Calculated properties

Calculations on a Hf atom (bonded to 4 N, and to 3 Co of the surface) of intact adsorbed Hf(NEtMe)4 on bare CoSi2(111) slab whose topmost trilayer is Si–Co–Si (0.91 nm⁻² coverage) with r2SCAN+rVV10 yield a d_min(Hf–N) of 2.09 angstrom, a maximum Hf–N bond length of 2.31 angstrom, a closest Hf–Co contact distance to the surface of 3.23 angstrom, a max. Hf-Co bond length (adsorbate-substrate) of 3.29 angstrom and a z coordinate relative to the highest non-hydrogen atom of the slab without adsorbate of 1.9 angstrom. Calculations on an O atom (bonded to 3 In and 1 Zn; 3.67 Å from the defect) at an O vacancy (charge +2; the missing O was bonded to 4 In; nearest metals In at 2.1 Å, In at 2.3 Å, In at 2.6 Å, In at 2.7 Å and Zn at 3.0 Å) in amorphous oxide of In and Zn in the atomic ratio 1:1 with HSE06 on r2SCAN geometries (remark: such values missed their lab check; a learned potential made the glass; includes a lasting rearrangement of the glass) yield a ¹⁷O quadrupole coupling C_Q (eQV_zz/h) of 2.71 MHz. With RPBE on r2SCAN geometries, we obtain for W dissolved in MoN [Pnma] (element-rich limits at μi = μi(pure element) or where a vacancy formation energy reaches zero, other compounds neglected) (remark: not checked against measurements; the perfect host can distort, which makes this less sure; this route is in doubt) an equilibrium Ea for interstitial diffusion from the ground-state site, Mo-rich of 10.22 eV and an equilibrium Ea for interstitial diffusion from the ground-state site, N-rich of 10.66 eV. Calculations on an O atom (bonded to 2 In, 1 Ga and 1 Zn; 2.63 Å from the defect) at interstitial H (charge +1; as a hydroxyl; nearest metals Zn at 2.4 Å, In at 2.6 Å, Zn at 2.6 Å, Zn at 2.8 Å and In at 2.9 Å) in underdense amorphous InGaZnO4 of density 5.24 g/cm³ with LAK on r2SCAN geometries (remark: such values missed their lab check; a learned potential made the glass) yield a ¹⁷O quadrupole coupling C_Q (eQV_zz/h) of 3.10 MHz. With r2SCAN+rVV10, we obtain for the reaction Hf(NMe2)4 → C8H23HfN4* + H* (by C-H scission; Hf(NMe2)4 = tetrakis(dimethylamido)hafnium) at a full inhibitor layer of methoxytrimethylsilane (bound by SiMe3(OMe) → SiC4H11O* + ½ H2; 2.7 per nm²) on W (110), bare (A = 1.48 nm² per cell) (remark: not checked against measurements; an unconfirmed saddle) a TS energy relative to separated reactants of 0.52 eV, an activation barrier from the adsorbed state of 1.19 eV and an increase in TS energy caused by the inhibitor, relative to the uninhibited surface, each at its best site of 4.14 eV. With B2GP-PLYP-D3(BJ)//ωB97X-D3(BJ), we obtain for gas-phase negative ion formation via e⁻ + RhO3 → RhO2⁻ + O (remark: not checked against measurements; the double hybrid and the other functionals disagree) a thermochemical threshold Eth(0 K) of -0.75 eV. Calculations on TlLu3C [Pm-3m] (r2SCAN-relaxed structure) with HSE06 + Boltzmann transport with a constant mean free path (remark: the same calculation in r2SCAN missed its lab check; its Fermi surface is small, so slight doping could change this greatly) yield an initial slope dρ_H/dB of the ordinary Hall resistivity at 295 K (negative if electron-like) of -172 ×10⁻¹⁰ m³/C. Calculations on a Si dangling bond (backed by three Si) (charge 0; spin moment 1 μB; 0.8 Å into the Si from the Si/SiO2 interface at the channel's upper face; nearest its centre are Si at 0.0 Å, Si at 2.3 Å and Si at 2.3 Å) in a stack of HfO2/SiO2 on Si(001) (model 2) with PBEsol on HSE06 geometries (remark: atoms' shifts narrowly missed their lab check; one small model of the interface) yield a change in Si 2p binding energy on introducing the defect (initial-state model, 4-atom average at 3.9 Å from the defect centre) of 0.00 eV, an initial-state Si 2p BE with the defect minus that without it, for one atom 4.0 Å from the defect center of 0.02 eV, an initial-state Si 2p BE with the defect minus that without it, for one atom 4.1 Å from the defect center of 0.01 eV, an initial-state O 1s BE with the defect minus that without it, for one atom 4.1 Å from the defect center of 0.01 eV, an initial-state Si 2p BE with the defect minus that without it, for one atom 4.2 Å from the defect center of -0.01 eV and an initial-state O 1s BE with the defect minus that without it, for one atom 4.4 Å from the defect center of -0.01 eV.